Computed values

[r2SCAN meta-GGA] orthorhombic LaPd6Si3 (Pnma): net moment = 0.00 μB per atom